Relaxed structures from a DFT study of Y on Ga's site at the threading mixed (a+c) dislocation in GaN (P63mc)

They can include metastable forms and reference structures, such as a clean host or a free molecule. Learned potentials proposed many of the starting structures, and made any amorphous part.

The defect in the dipole's cell (Ga335N336Y, charge +2, net moment 2 μB), relaxed in r2SCAN:
672
Lattice="19.2073 -19.3712 2.4399 18.9034 19.3712 -3.2153 0 0 10.3674" pbc="T T T"
N 21.718 9.215 -1.774
N 16.991 11.969 -1.835
N 23.348 11.997 -1.792
N 15.586 14.811 -1.755
N 20.19 11.978 -1.744
N 18.774 14.758 -1.635
N 21.944 14.762 -1.627
Ga 28.034 7.466 -1.529
Ga 13.708 10.107 -1.496
Ga 15.309 7.267 -1.354
Ga 26.449 10.172 -1.381
N 20.643 17.535 -1.42
N 17.476 17.562 -1.424
Ga 15.389 12.917 -1.268
Ga 26.609 4.732 -1.151
Ga 24.909 7.434 -1.213
Ga 16.915 10.098 -1.247
Ga 23.303 10.162 -1.18
Ga 24.943 12.92 -1.185
Ga 18.555 7.341 -1.129
Ga 21.757 7.391 -1.086
Ga 20.126 10.128 -1.137
Ga 18.601 12.89 -1.104
Ga 21.788 12.907 -1.08
Ga 17.21 15.686 -0.965
Ga 20.333 4.613 -0.913
Ga 23.499 4.66 -0.949
Ga 20.387 15.671 -0.921
Ga 28.6 2.109 -0.814
Ga 25.433 1.947 -0.711
Ga 19.096 18.448 -0.701
Ga 35.345 0.967 -0.631
Ga 32.198 1.255 -0.626
Ga 19.137 1.824 -0.625
Ga 22.29 1.873 -0.642
Ga 27.292 -0.744 -0.401
N 32.597 4.817 -0.418
Ga 24.189 -0.875 -0.34
N 7.08 4.64 -0.269
Ga 12.855 0.54 -0.126
Ga 34.174 3.781 -0.135
N 10.357 4.57 -0.094
Ga 26.185 -3.637 0.008
Ga 9.879 0.842 0.037
Ga 6.729 0.914 0.047
N 8.863 7.391 -0.042
Ga 3.569 0.921 0.057
N 10.527 10.193 0.135
Y 29.723 -3.355 0.161
N 29.525 4.837 0.227
N 31.678 -4.55 0.312
Ga 16.798 -3.796 0.307
Ga 5.441 3.697 0.271
Ga 8.65 3.665 0.344
N 12.123 7.311 0.25
Ga 28.012 -6.357 0.371
N 13.727 4.393 0.434
N 27.968 7.492 0.411
Ga 7.207 6.468 0.467
N 13.733 10.152 0.472
Ga 11.926 3.574 0.573
Ga 31.189 4.203 0.623
N 15.334 7.266 0.617
N 26.403 10.196 0.562
N 12.211 -4.757 0.723
Ga 10.426 6.41 0.663
N 24.887 7.426 0.732
N 16.925 10.111 0.717
N 15.385 12.949 0.696
Ga 15.402 -6.584 0.821
N 26.585 4.699 0.791
N 18.568 7.324 0.834
N 20.119 10.133 0.819
N 23.279 10.172 0.769
N 24.897 12.954 0.763
N 10.649 -7.425 0.875
Ga 31.359 -6.402 0.862
N 17.126 4.495 0.937
Ga 29.593 6.642 0.857
N 21.759 7.376 0.867
Ga 12.084 9.192 0.905
N 18.581 12.912 0.855
N 21.756 12.931 0.873
N 33.515 -1.695 1.024
N 20.36 4.579 1.046
N 23.519 4.626 1.001
Ga 13.677 6.283 1.045
Ga 28.014 9.292 1.046
N 17.14 15.717 0.993
N 20.333 15.704 1.034
N 28.716 2.014 1.148
Ga 13.711 12.031 1.133
N 7.556 -7.378 1.229
Ga 13.859 -4.039 1.171
N 30.398 -1.208 1.15
N 25.513 1.878 1.247
Ga 15.29 9.157 1.221
Ga 12.283 -6.578 1.324
N 9.233 -4.659 1.266
Ga 33.217 -3.598 1.311
N 35.349 1.008 1.327
N 32.167 1.257 1.325
N 19.166 1.778 1.333
N 22.335 1.835 1.315
Ga 26.495 6.545 1.295
Ga 24.878 9.257 1.333
N 19.04 18.489 1.253
N 16.006 1.634 1.354
Ga 28.176 3.846 1.372
Ga 16.959 6.39 1.419
Ga 18.52 9.192 1.42
Ga 16.949 11.97 1.383
Ga 23.344 11.995 1.443
Ga 15.457 14.782 1.446
Ga 10.695 -9.232 1.484
N 6.17 -4.603 1.497
Ga 23.369 6.484 1.511
Ga 21.721 9.226 1.457
Ga 20.168 11.974 1.483
N 11.201 -1.985 1.569
N 24.242 -0.921 1.614
N 27.411 -0.87 1.572
Ga 15.596 3.509 1.591
Ga 20.192 6.448 1.551
Ga 18.717 14.74 1.585
Ga 21.911 14.747 1.603
N 8.061 -1.847 1.688
N 14.756 -1.375 1.7
N 17.899 -1.058 1.717
N 21.077 -0.964 1.654
Ga 18.809 3.649 1.745
Ga 25.129 3.738 1.663
Ga 9.166 -6.501 1.774
Ga 10.834 -3.824 1.848
N 4.903 -1.829 1.766
Ga 35.151 -0.879 1.753
Ga 32.04 -0.663 1.839
N 12.832 0.568 1.803
Ga 21.994 3.699 1.76
N 34.121 3.826 1.798
Ga 17.427 17.529 1.796
Ga 20.604 17.512 1.807
N 23.03 -3.709 1.938
N 19.87 -3.749 2.012
N 26.255 -3.681 1.981
N 3.595 0.944 2.012
N 6.758 0.942 2.002
N 9.896 0.882 1.99
Ga 23.975 0.955 2.027
Ga 27.192 1.036 1.951
N 23.068 -14.726 2.127
Ga 7.768 -3.706 2.135
Ga 17.67 0.83 2.102
Ga 20.807 0.911 2.071
Ga 30.484 1.902 2.107
Ga 33.835 1.962 2.108
N 19.898 -14.723 2.188
N 21.622 -6.488 2.184
N 24.817 -6.461 2.174
N 16.769 -3.882 2.245
Ga 14.656 0.577 2.249
N 5.468 3.721 2.229
N 21.629 -11.982 2.269
N 24.826 -11.973 2.261
N 23.269 -9.227 2.264
N 26.485 -9.211 2.337
N 28.051 -6.439 2.344
Ga 4.641 -3.688 2.261
Ga 25.878 -1.794 2.339
N 8.685 3.698 2.307
N 16.783 -14.659 2.373
N 18.474 -11.97 2.421
N 20.093 -9.248 2.353
N 18.474 -6.537 2.363
N 29.598 -3.708 2.399
Ga 19.554 -1.883 2.432
Ga 22.713 -1.837 2.372
Ga 29.045 -1.739 2.393
Ga 12.878 -1.397 2.405
Ga 9.7 -1.002 2.389
N 31.042 3.795 2.443
N 7.233 6.489 2.428
Ga 19.612 -18.452 2.529
Ga 16.395 -2.034 2.527
Ga 3.353 -0.921 2.497
Ga 6.519 -0.927 2.457
N 11.959 3.592 2.534
N 16.94 -9.252 2.605
N 10.463 6.427 2.63
Ga 21.474 -15.684 2.726
N 15.345 -11.922 2.729
Ga 21.49 -4.623 2.682
Ga 24.667 -4.584 2.66
Ga 11.56 1.694 2.718
Ga 2.044 1.847 2.737
Ga 8.38 1.82 2.734
Ga 5.21 1.853 2.718
Ga 18.339 -15.679 2.832
Ga 23.236 -7.372 2.844
N 15.342 -6.558 2.76
N 31.355 -6.341 2.813
Ga 18.391 -4.685 2.849
Ga 27.924 -4.558 2.827
Ga 32.688 4.673 2.844
N 29.542 6.558 2.794
Ga 20.062 -12.92 2.936
Ga 23.22 -12.909 2.857
Ga 21.696 -10.155 2.936
Ga 24.87 -10.131 2.921
Ga 20.09 -7.412 2.944
Ga 26.431 -7.343 2.914
N 12.116 9.192 2.878
N 13.79 -9.233 2.995
N 13.726 -3.788 2.993
Ga 7.095 4.616 2.953
N 13.734 6.291 3.024
N 27.971 9.258 2.986
Ga 18.554 -10.164 3.108
Ga 28.082 -10.12 3.061
Ga 10.354 4.531 3.117
N 13.722 12.064 3.104
Ga 16.941 -12.886 3.163
N 12.205 -11.883 3.178
Ga 16.974 -7.439 3.224
Ga 29.674 -7.297 3.19
N 26.446 6.499 3.238
Ga 8.848 7.381 3.175
N 15.315 9.162 3.191
N 12.217 -6.52 3.265
Ga 15.325 -4.724 3.317
N 33.094 -3.568 3.268
N 28.09 3.755 3.314
N 24.854 9.24 3.279
Ga 15.421 -10.133 3.431
N 10.637 -9.197 3.426
Ga 31.275 -4.422 3.391
N 16.981 6.373 3.383
N 18.531 9.19 3.381
N 21.715 9.216 3.41
Ga 10.489 10.194 3.351
N 16.963 11.989 3.35
N 20.179 11.983 3.44
N 23.344 11.999 3.392
N 15.478 14.836 3.416
N 15.536 3.515 3.533
Ga 29.663 4.786 3.493
N 20.181 6.425 3.507
N 23.336 6.454 3.46
Ga 12.078 7.293 3.459
N 18.741 14.764 3.545
Ga 13.846 -12.768 3.569
N 25.06 3.694 3.607
N 21.932 14.763 3.557
Ga 13.845 -7.443 3.658
N 9.109 -6.455 3.718
N 35.093 -0.829 3.706
N 18.764 3.618 3.703
N 21.941 3.658 3.713
Ga 13.766 4.416 3.665
Ga 28.032 7.467 3.658
Ga 13.684 10.149 3.664
N 10.744 -3.738 3.789
N 32.047 -0.583 3.778
Ga 15.302 7.281 3.824
Ga 26.448 10.172 3.803
N 20.632 17.536 3.763
N 17.45 17.569 3.755
Ga 12.268 -10.094 3.851
N 27.069 1.005 3.9
N 30.295 1.402 3.94
Ga 16.903 10.11 3.933
Ga 15.352 12.94 3.912
Ga 12.359 -4.729 3.967
N 20.743 0.862 4.023
N 23.893 0.904 3.981
Ga 26.605 4.731 4.034
Ga 24.907 7.433 3.97
Ga 20.121 10.131 4.045
Ga 23.301 10.163 4.003
Ga 24.941 12.92 3.999
Ga 10.711 -7.411 4.119
N 7.706 -3.655 4.082
N 17.614 0.788 4.051
N 33.839 2.077 4.055
Ga 17.086 4.551 4.148
Ga 18.551 7.346 4.054
Ga 21.756 7.391 4.097
Ga 18.587 12.895 4.078
Ga 21.782 12.908 4.103
N 4.585 -3.648 4.211
Ga 33.439 -1.748 4.209
N 14.614 0.547 4.182
Ga 23.498 4.657 4.232
Ga 17.172 15.696 4.201
N 22.645 -1.89 4.324
N 25.796 -1.843 4.291
N 28.926 -1.705 4.307
N 12.825 -1.329 4.34
N 9.649 -0.951 4.35
Ga 20.331 4.614 4.27
Ga 20.373 15.672 4.258
N 19.493 -1.94 4.386
N 6.465 -0.882 4.413
Ga 28.569 2.104 4.375
N 19.629 -18.424 4.485
Ga 7.575 -7.378 4.471
Ga 9.254 -4.688 4.509
N 16.386 -2.115 4.476
N 3.298 -0.881 4.451
Ga 22.289 1.871 4.54
Ga 25.435 1.934 4.46
Ga 19.086 18.45 4.48
N 21.429 -4.667 4.633
N 24.615 -4.621 4.618
Ga 30.296 -0.468 4.638
Ga 35.339 0.961 4.552
Ga 32.228 1.23 4.57
Ga 15.985 1.714 4.576
Ga 19.136 1.824 4.557
N 21.49 -15.662 4.679
Ga 6.154 -4.619 4.734
N 11.5 1.781 4.679
N 1.995 1.887 4.69
N 5.168 1.892 4.673
N 8.345 1.865 4.691
N 18.333 -15.651 4.781
N 23.23 -12.892 4.811
N 23.216 -7.389 4.799
N 18.307 -4.744 4.793
N 27.86 -4.554 4.791
Ga 11.149 -2.068 4.799
Ga 24.191 -0.881 4.84
Ga 27.28 -0.755 4.784
N 32.557 4.771 4.772
N 20.05 -12.906 4.886
N 21.681 -10.154 4.887
N 24.88 -10.124 4.879
N 20.041 -7.434 4.891
N 26.444 -7.346 4.88
Ga 8.023 -1.88 4.915
Ga 14.739 -1.282 4.938
Ga 17.88 -0.994 4.939
Ga 21.045 -0.924 4.88
N 7.08 4.642 4.915
N 28.111 -10.112 5.028
Ga 4.866 -1.851 4.995
N 16.898 -12.877 5.105
N 18.512 -10.168 5.053
Ga 12.855 0.54 5.058
Ga 34.164 3.772 5.053
N 10.355 4.571 5.089
N 8.865 7.399 5.142
Ga 18.09 -17.515 5.242
N 16.898 -7.472 5.166
N 29.713 -7.286 5.168
Ga 19.855 -3.711 5.245
Ga 22.99 -3.677 5.162
Ga 26.164 -3.623 5.198
Ga 9.878 0.843 5.221
Ga 3.566 0.921 5.241
Ga 6.728 0.914 5.231
N 15.201 -4.806 5.256
N 10.536 10.216 5.325
Ga 19.947 -14.759 5.423
Ga 23.101 -14.751 5.357
N 15.354 -10.165 5.372
Ga 21.62 -6.465 5.417
Ga 24.794 -6.431 5.402
N 31.253 -4.355 5.412
Ga 29.379 -3.481 5.375
N 29.545 4.819 5.423
N 12.121 7.312 5.433
N 13.754 -12.859 5.509
Ga 21.656 -11.993 5.502
Ga 24.835 -11.978 5.488
Ga 23.273 -9.217 5.493
Ga 16.797 -3.797 5.491
Ga 5.44 3.698 5.455
Ga 8.649 3.666 5.528
Ga 16.846 -14.725 5.61
Ga 20.117 -9.244 5.59
Ga 26.47 -9.193 5.559
N 13.767 -7.473 5.598
Ga 18.496 -6.514 5.604
Ga 28.012 -6.382 5.573
N 13.724 4.393 5.616
N 27.975 7.486 5.595
N 13.746 10.127 5.638
Ga 18.52 -11.995 5.66
Ga 7.209 6.472 5.651
N 26.406 10.194 5.746
N 12.205 -10.13 5.79
Ga 16.984 -9.271 5.848
Ga 11.924 3.573 5.756
Ga 10.425 6.411 5.847
N 15.336 7.259 5.797
N 12.211 -4.758 5.906
Ga 31.178 4.093 5.866
N 24.886 7.429 5.915
N 16.928 10.108 5.899
N 15.403 12.954 5.888
N 24.901 12.953 5.946
Ga 15.399 -11.978 5.976
Ga 15.402 -6.585 6.005
Ga 31.278 -6.283 5.959
N 26.58 4.709 5.974
Ga 29.602 6.628 6.043
N 18.567 7.323 6.016
N 21.756 7.379 6.05
N 20.121 10.133 6.002
N 23.28 10.172 5.952
N 18.593 12.913 6.038
N 10.649 -7.426 6.058
N 17.125 4.493 6.118
Ga 12.085 9.189 6.089
N 21.761 12.931 6.056
Ga 13.847 -9.267 6.239
N 33.459 -1.657 6.178
N 20.355 4.581 6.229
N 23.507 4.636 6.182
Ga 13.676 6.28 6.229
Ga 28.017 9.287 6.229
N 17.208 15.732 6.162
N 20.356 15.708 6.213
N 28.634 2.04 6.314
Ga 13.774 11.947 6.324
Ga 12.274 -11.923 6.421
N 7.555 -7.378 6.413
Ga 13.859 -4.039 6.355
N 25.464 1.909 6.417
Ga 15.303 9.137 6.405
N 19.057 18.495 6.434
Ga 12.282 -6.579 6.508
N 9.231 -4.66 6.45
Ga 33.12 -3.531 6.457
N 30.29 -0.446 6.544
N 35.354 1.023 6.513
N 32.248 1.354 6.494
N 16.003 1.633 6.537
N 19.159 1.778 6.516
N 22.317 1.841 6.496
Ga 26.495 6.551 6.479
Ga 24.879 9.258 6.517
Ga 28.175 3.864 6.563
Ga 16.961 6.385 6.603
Ga 18.524 9.188 6.604
Ga 21.722 9.226 6.641
Ga 16.971 11.959 6.569
Ga 23.347 11.994 6.626
Ga 15.597 14.786 6.649
Ga 10.695 -9.233 6.669
N 6.166 -4.603 6.681
N 27.264 -0.76 6.706
Ga 20.192 6.448 6.735
Ga 23.365 6.49 6.694
Ga 20.176 11.971 6.667
N 11.2 -1.986 6.753
N 21.063 -0.962 6.836
N 24.207 -0.908 6.795
Ga 15.595 3.507 6.776
Ga 25.115 3.759 6.845
Ga 18.758 14.739 6.772
Ga 21.925 14.747 6.787
N 4.898 -1.829 6.949
N 8.059 -1.847 6.872
N 14.753 -1.377 6.883
N 17.893 -1.058 6.9
Ga 35.136 -0.862 6.932
Ga 18.807 3.649 6.929
Ga 21.987 3.704 6.944
Ga 9.165 -6.502 6.958
Ga 10.833 -3.825 7.031
Ga 32.099 -0.573 7.041
N 12.83 0.567 6.987
N 34.14 3.865 6.986
Ga 17.455 17.538 6.986
Ga 20.616 17.514 6.991
N 23.008 -3.706 7.118
Ga 27.111 1.105 7.144
N 18.041 -17.464 7.195
N 19.862 -3.75 7.195
N 26.183 -3.643 7.154
N 3.594 0.944 7.196
N 6.757 0.941 7.185
N 9.895 0.881 7.174
Ga 23.949 0.965 7.21
Ga 30.371 1.541 7.175
N 23.067 -14.725 7.312
Ga 7.766 -3.706 7.319
N 29.342 -3.407 7.333
Ga 17.665 0.83 7.286
Ga 20.796 0.913 7.254
Ga 33.858 2.012 7.31
N 19.894 -14.724 7.372
N 24.829 -11.967 7.445
N 23.271 -9.225 7.447
N 21.622 -6.488 7.368
N 24.82 -6.452 7.361
N 16.765 -3.884 7.428
Ga 4.635 -3.688 7.443
Ga 28.939 -1.475 7.356
Ga 14.654 0.576 7.433
N 5.469 3.721 7.412
N 21.627 -11.982 7.453
N 20.091 -9.25 7.536
N 26.493 -9.192 7.521
N 18.472 -6.541 7.547
N 28.075 -6.384 7.534
Ga 25.837 -1.764 7.536
N 8.685 3.697 7.49
N 16.771 -14.666 7.553
N 18.469 -11.973 7.605
Ga 19.546 -1.884 7.616
Ga 22.693 -1.835 7.555
Ga 12.876 -1.397 7.588
Ga 9.699 -1.003 7.572
Ga 6.517 -0.928 7.64
N 7.234 6.489 7.611
Ga 19.608 -18.455 7.712
Ga 16.391 -2.036 7.711
Ga 3.348 -0.921 7.68
N 11.958 3.59 7.717
N 31.056 3.773 7.683
N 16.935 -9.259 7.79
Ga 24.636 -4.575 7.85
N 10.463 6.425 7.813
Ga 21.472 -15.684 7.909
N 15.33 -11.94 7.915
N 15.341 -6.561 7.944
Ga 21.479 -4.624 7.867
Ga 11.559 1.693 7.902
Ga 2.044 1.847 7.92
Ga 8.379 1.819 7.917
Ga 5.209 1.853 7.902
Ga 18.333 -15.681 8.014
Ga 23.221 -12.907 8.04
Ga 23.239 -7.371 8.028
N 31.418 -6.351 7.957
Ga 18.386 -4.688 8.033
Ga 27.852 -4.475 7.972
Ga 32.675 4.693 8.017
N 29.542 6.562 7.978
Ga 20.06 -12.921 8.12
Ga 21.697 -10.154 8.12
Ga 24.875 -10.123 8.105
Ga 20.09 -7.414 8.128
Ga 26.447 -7.32 8.102
Ga 7.096 4.616 8.136
N 12.123 9.185 8.061
Ga 28.087 -10.108 8.245
N 13.788 -9.237 8.179
N 13.725 -3.79 8.177
N 13.736 6.285 8.207
N 27.971 9.259 8.169
Ga 16.936 -12.891 8.346
Ga 18.552 -10.167 8.292
Ga 10.354 4.529 8.301
N 13.781 11.985 8.291
N 12.203 -11.888 8.36
Ga 16.972 -7.444 8.407
Ga 29.693 -7.267 8.381
N 12.218 -6.522 8.449
N 33.269 -3.526 8.42
N 26.446 6.501 8.422
Ga 8.849 7.38 8.358
N 15.332 9.137 8.376
Ga 15.324 -4.727 8.501
N 28.09 3.759 8.503
N 24.855 9.24 8.463
Ga 10.493 10.192 8.53
Ga 15.414 -10.145 8.614
N 10.639 -9.199 8.61
Ga 29.679 4.771 8.65
N 16.987 6.364 8.568
N 23.336 6.456 8.644
Ga 12.079 7.287 8.643
N 18.54 9.182 8.564
N 15.538 3.513 8.718
N 20.184 6.423 8.691
Ga 13.827 -12.801 8.751
Ga 13.845 -7.446 8.842
Ga 31.888 -4.73 8.826
N 25.058 3.703 8.791
N 9.11 -6.456 8.901
N 35.124 -0.82 8.886
N 18.767 3.616 8.887
N 21.942 3.659 8.898
Ga 13.767 4.413 8.851
Ga 12.268 -10.101 9.035
N 10.745 -3.738 8.972
N 32.098 -0.579 8.966
N 27.064 1.046 9.107
N 30.309 1.393 9.118
Ga 12.359 -4.731 9.15
N 28.85 -1.541 9.234
N 17.615 0.788 9.235
N 20.744 0.863 9.208
N 23.895 0.912 9.167
Ga 10.712 -7.413 9.302
N 7.71 -3.655 9.265
N 33.835 2.086 9.266
Ga 17.089 4.547 9.334
N 4.594 -3.648 9.394
Ga 33.492 -1.718 9.442
N 14.615 0.546 9.366
N 22.644 -1.886 9.509
N 25.794 -1.825 9.494
N 12.826 -1.33 9.524
N 9.651 -0.951 9.533
N 19.493 -1.938 9.57
N 3.305 -0.879 9.633
N 6.468 -0.882 9.596
N 19.63 -18.423 9.667
Ga 7.578 -7.38 9.654
Ga 9.256 -4.69 9.693
N 16.386 -2.115 9.66
N 21.429 -4.664 9.818
N 24.608 -4.614 9.808
Ga 30.299 -0.482 9.754
Ga 15.986 1.714 9.76
N 21.492 -15.662 9.862
Ga 6.16 -4.62 9.917
N 27.841 -4.546 9.928
N 11.501 1.781 9.862
N 1.998 1.888 9.874
N 5.17 1.892 9.856
N 8.346 1.865 9.874
N 18.338 -15.646 9.964
N 23.232 -12.892 9.994
N 23.218 -7.388 9.982
N 18.308 -4.742 9.977
Ga 11.151 -2.069 9.983
N 20.053 -12.903 10.069
N 21.683 -10.152 10.071
N 24.882 -10.124 10.062
N 20.044 -7.432 10.074
N 26.449 -7.349 10.063
Ga 8.025 -1.88 10.098
Ga 14.74 -1.282 10.123
Ga 17.881 -0.993 10.123
Ga 21.045 -0.922 10.065
N 18.517 -10.163 10.236
N 28.116 -10.111 10.211
Ga 4.871 -1.851 10.178
N 16.907 -12.862 10.287
N 16.9 -7.468 10.349
Ga 22.99 -3.673 10.35
Ga 18.096 -17.509 10.425
N 29.742 -7.27 10.352
N 15.202 -4.805 10.44
Ga 19.855 -3.71 10.429
Ga 23.102 -14.751 10.54
Ga 19.951 -14.757 10.606
N 15.358 -10.156 10.555
Ga 21.622 -6.463 10.599
Ga 24.798 -6.429 10.582
N 13.761 -12.837 10.689
Ga 21.659 -11.992 10.686
Ga 24.836 -11.978 10.67
Ga 23.275 -9.216 10.677
Ga 26.473 -9.194 10.742
Ga 16.859 -14.707 10.797
Ga 18.526 -11.988 10.844
Ga 20.12 -9.24 10.773
N 13.767 -7.471 10.782
Ga 18.498 -6.512 10.787
N 12.206 -10.126 10.975
Ga 16.988 -9.266 11.031
Ga 15.403 -11.969 11.154
Ga 13.848 -9.265 11.422
Ga 12.275 -11.922 11.603
N 18.045 -17.46 12.379
